First-principles data

We ran r²SCAN+rVV10 on a near-interface V_O at Ge(001)/GeO2, interface model 2 (1.5 Å into the Ge from interface 1, total charge 0, reaction: Ge-Ge + H2O → Ge-OH + H-Ge) (remark: one path at one site in one model; the products have a lower arrangement; not checked against measurements) and found that its final-state energy on the reaction path, measured from the unreacted neutral site and isolated H2O is 0.79 eV.